First-principles data

Al3Ni5 (Cmmm), Al-rich by 0.2 at.%, lattice parameter a smaller than b by r2SCAN + dilute-defect thermodynamics (remark: this method missed its lab check on diffusion in compounds; a lower path may exist; a lower form of the defect may exist) → effective activation energy at 300 °C of diffusion by the Ni antisite-vacancy pair, formation plus migration (along b) 4.74 eV